Calculated properties

low quartz (silica), As_O, spin state with total moment 0 μB for defect charge +1 and 1 μB for defect charge 0
functional: HISS
remark: the spin is unsure; a lower state was found; such values missed their lab check
vertical emission energy for radiative electron capture at charge state +1: 4.67 eV
vertical photoionization energy for electron emission from charge state 0: 6.83 eV
vertical optical emission energy, defect to valence band, charge 0 before capture: 2.15 eV
vertical valence-band-to-defect transition energy, initial charge +1: 4.30 eV

the gas-phase ion-pair formation e⁻ + AcOnBu → CH3CH2CH2CH2OCO⁺ + CH3⁻ + e⁻, parent molecule: butyl acetate
functional: B2GP-PLYP-D3(BJ)//ωB97X-D3(BJ)
remark: not checked against measurements
0 K thermochemical limit for the reaction: 10.73 eV

fluorinated hexagonal La2O3(0001), with 15.0 F per nm², surface F atom (bonded to 4 La; 2.3 Å below the surface's top heavy atom; one of 4 alike)
functional: HSE06 ΔSCF on r²SCAN+rVV10 geometries
remark: its lab check passed, but had no case like this; one of several forms of this termination; the surface is metastable, as it has a lower form; a little less sure, as it converged slowly
F 1s BE (vs. E_vac, one-point calibration to experiment): 690.48 eV

SiH3F on Si-terminated Mo3Si(110)
functional: detailed balance with unit sticking on RPBE//rev-vdW-DF2
remark: the same calculation in rev-vdW-DF2 missed its lab check on binding energies
log10 of the desorption rate constant in s⁻¹ at 200 °C: 6.9
log10 of the desorption rate constant in s⁻¹ at 300 °C: 8.6
log10 of the desorption rate constant in s⁻¹ at 400 °C: 9.8

fluorinated monoclinic HfO2(-111) surface at a F coverage of 18.3 nm⁻², ligand transfer F* + AlCl(CH3)2 → Cl* + AlF(CH3)2, which hands Cl to a top Hf atom (originally bonded to 5 F and 3 O; already with 1 Cl in place of as many F), lateral cell area of 1.31 nm²
functional: HSE06-D3(BJ)//r²SCAN+rVV10
remark: r2SCAN+rVV10 missed its lab check on barriers; a lower path may exist; the starting surface has a lower form; the surface is metastable, as it has a lower form
activation energy E_a, referenced to the adsorbed state: 0.88 eV
relative energy of the transition state, with the separated reactants as zero: -0.65 eV
reverse activation energy from the adsorbed products: 0.26 eV

H at an interstitial site in low-density amorphous InGaZnO4, ρ = 5.24 g cm⁻³, site-averaged, Fermi level at the conduction band minimum (n-type limit), ½H2 reference
functional: HSE
remark: a learned potential made the glass; not checked against measurements; some of its traps are shallow in r2SCAN, and may ionise in a larger cell
formation energy in charge state -1: 0.20 eV

Cu2O(100) with 5.6 bridging OH per nm² (a model of copper's native oxide), carrying the product of O-H* + MoCl5 → O-MoCl4* + HCl, reaction MoCl4* + H2 → MoHCl3* + HCl, 1.43 nm² cell, gas at 10 Pa
functional: transition-state theory on rev-vdW-DF2//r²SCAN+rVV10
remark: not checked against measurements
−k_B d ln k_des/d(1/T) of the gaseous product at 250 °C: 0.19 eV
log10(k_des/s⁻¹) of the gaseous product at 250 °C: 13.0

aqueous cleavage of the Si-Cl bond of Si(OSiH3)3-Cl (a cluster model of SiO2 with leftover Cl) by water (helped by HF), extra explicit waters: 3, etchant: 1 M, mechanism: associative
functional: ωB97M-V/SMD//B3LYP-D4
remark: this method missed its lab check
Gibbs free energy barrier at 25 °C (largest rise from the reactants or any preceding minimum): 54.1 kJ/mol
log10 of the per-bond transition state theory rate in s⁻¹ at 25 °C in 1 M etchant: 3.3
log_10 of the second-order transition-state theory rate constant per bond in M⁻¹ s⁻¹ (25 °C, dilute limit): 3.3

cubic indium oxide, O_i-O_i associate, charge +1, spin 1/2, about C1 symmetry, nucleus: In with 6 O at 2.11 to 2.24 Å, 4.63 Å from the atom with the most spin
functional: HSE
remark: the isotropic part lacks core polarization
¹¹⁵In hyperfine A-tensor eigenvalue with the smallest absolute value: -5.71 MHz
intermediate-magnitude principal value of the ¹¹⁵In hyperfine tensor: -6.46 MHz
principal ¹¹⁵In hyperfine coupling constant of largest magnitude: -6.49 MHz

WO2Br(ads) → WO2(ads) + Br(ads) on the W(110) surface
functional: optB88-vdW//rev-vdW-DF2
remark: the same calculation in rev-vdW-DF2 missed its lab check; an earlier saddle may be higher
activation barrier relative to the adsorbed reactant: 0.34 eV

amorphous InGaZnO_x (In/Ga/Zn molar ratio 4/2/3), Ga atom (bonded to 5 O at 1.84 to 2.14 Å), quenched structure 1, no defects
functional: r²SCAN
remark: such values missed their lab check; a learned potential made the glass; the sign means little, as η is near 1
⁷¹Ga NMR quadrupolar coupling parameter C_Q: -15.5 MHz
quadrupolar asymmetry parameter η_Q: 0.95

CoSi2(001)/Pca2_1-Hf0.5Zr0.5O2(001)/CoSi2(001) junction in short circuit with Si termination of both electrodes, 16 cation planes thick, ordered alloy, fluorite-type CoSi2 strained to fit the film, abrupt single-domain model, polarization counted from cubic fluorite, at the interface that the polarization points away from
functional: r²SCAN+rVV10
remark: not checked against measurements; the electrode is strained by up to 5.1%
interface distance d from the film's terminal cations to the electrode's first atomic layer: 2.85 angstrom
Δz_buckling (first electrode layer): 0.10 angstrom
net Bader charge on the half of the electrode adjacent to the interface: 4.17 e/nm²
avg. Bader charge, outermost film O: -1.50 e
largest outward offset of the film's O from its terminal cation layer: 1.22 angstrom

Pd3Bi [Pmma], r2SCAN structure, axes c < b < a
functional: r²SCAN + Boltzmann transport with a constant mean free path
remark: this method missed its lab check
effective carrier density derived from the magnitude of the averaged Hall coefficient at 295 K: 2.62 ×10²² cm⁻³
Hall mobility per nm of mean free path at 295 K: 1.25 cm²/(V s)

CH3OH(ads) → CH2OH(ads) + H(ads) on the Mo(321) surface
functional: r²SCAN+rVV10//rev-vdW-DF2
remark: not checked against measurements
energy change of the surface reaction, each species adsorbed on its own: -0.74 eV

phosphorus–arsenic neutral-atom pair in isolation, lowest electronic state identified
functional: scalar-relativistic r²SCAN
ε_HOMO(R = 0.2 Å): -4.01 eV
ε_HOMO(R = 0.25 Å): -3.71 eV
ε_HOMO(R = 0.3 Å): -3.74 eV
ε_HOMO(R = 0.35 Å): -3.41 eV
ε_HOMO(R = 0.4 Å): -4.10 eV
ε_HOMO(R = 0.45 Å): -3.21 eV

cyclo[CH2CH2CH2CHCHCH](ads) on Ru(0001)
functional: RPBE//rev-vdW-DF2
remark: the same calculation in rev-vdW-DF2 missed its lab check
formation energy ΔE_f with respect to gaseous CH4 and H2: 6.12 eV

amorphous InGaZnO_x (In/Ga/Zn molar ratio 1/4/1), O atom (neighbours Ga at 1.85 Å (which has 4 O), Ga at 1.87 Å (5 O), Ga at 2.20 Å (5 O); 2.36 Å from the defect) at interstitial H (charge 0; as H on metal; nearest metals Zn at 2.0 Å, Ga at 2.1 Å, Ga at 2.6 Å, Ga at 2.9 Å and Ga at 3.2 Å)
functional: HSE06 on r²SCAN geometries
remark: a learned potential made the glass; this form is never the stable one in HSE06
l = 0 component of the spin population in the atom's PAW augmentation sphere: 0.002 electrons
on-site p spin magnetisation within the PAW radius: 0.048 electrons

an interstitial N2 molecule in amorphous In-Ga-Zn oxide (In:Ga:Zn = 1:1:2), at a site beside a void where it rests at charge 0 as an N2 molecule, with N bonded to no metal, and N bonded to no metal, Fermi level at the conduction band minimum, against N2 gas
functional: DD-PBE0
remark: a learned potential made the glass; not checked against measurements; without dispersion; one site in one model
formation energy in charge state 0: 0.57 eV

bare NiAl (110) substrate, F atom (bonded to Al of the surface; one of 2 alike) of reacted ClF3 (split into Cl (on Al and Ni) and 3 × F (on Al)), adsorption density 1.08 nm⁻²
functional: r²SCAN on r²SCAN+rVV10 geometries
remark: other products may be lower
F Bader charge (ground state): -0.86 e
Bader charge of F with the core hole (hole charge included): -0.07 e
core-hole-induced increase in the adsorbate's Bader electron count (overestimates CT): 0.27

the reaction CH2NH* → CHNH* + H* on Si-terminated tetragonal MoSi2(112)
functional: harmonic transition-state theory on r²SCAN+rVV10//rev-vdW-DF2
remark: the same calculation in rev-vdW-DF2 missed its lab check on barriers
log10 of the forward rate constant in s⁻¹ at 200 °C: 0.8
log10 of the forward rate constant in s⁻¹ at 300 °C: 2.9
log10 of the forward rate constant in s⁻¹ at 400 °C: 4.5
log10 of the reverse rate coefficient in s⁻¹ per surface site at 300 °C, for unit coverages of the reacting species: 4.9
log10 of the probability of reaction per surface impingement from the gas at 300 °C: 0.0

gas-phase dissociative electron attachment e⁻ + GeMe3(CH2Ph) → GeMe2(CH2Ph)⁻ + CH3
functional: ωB97M-V//ωB97X-D3(BJ)
remark: not checked against measurements
0 K thermochemical limit for the reaction: 1.91 eV

HfO2 (polar orthorhombic Pca2₁) doped with Sr on 3.12% of the cation sublattice and charge-balanced by vacancies on 1.56% of O sites, lattice-matched to the polar phase's (111) plane under -2% biaxial strain, own minimum-energy orientation, cation disorder from a single Hf31SrO63 SQS
functional: r²SCAN
remark: not checked against measurements
shortest pseudocubic lattice parameter: 5.000 angstrom
middle pseudocubic lattice parameter: 5.050 angstrom
long-axis lattice parameter of the pseudocubic cell: 5.213 angstrom

the gas-phase protolysis CuCl + (CH3)2NNH2 → Cu(CH3N(CH3)NH) + HCl
functional: ωB97X-D3(BJ)
d(Cu-Cl) for the reacting bond of reactant 1: 2.08 angstrom
Mayer bond order of the first reactant's reacting copper–chlorine bond: 0.94
Cu Hirshfeld charge (first reactant): 0.42 e
r(H-N) for the reacting bond of reactant 2: 1.01 angstrom
Mayer bond order of the second reactant's reacting hydrogen–nitrogen bond: 0.99

BH3 on clean Si(100)-p(2×2) with buckled dimers, adsorbed as the whole molecule, 0.85 per square nanometre
functional: r²SCAN+rVV10
remark: this method missed its lab check; partly dissociated, with a bond stretched by over 18%; counts from the monomer, though the vapour can be largely dimers
ΔE_ads (negative means binding): -2.19 eV